Simulation summary

| compound | space group | system | theory | average distance between Zn and its 4 nearest neighbours [Å] | average distance between Cd and its 4 nearest neighbours [Å] |
|---|---|---|---|---|---|
| monoclinic Cd₃Zn₃S₂Se₂Te₂ | No. 6 | (1+1) SL | GGA-PBE | 2.531 | 2.692 |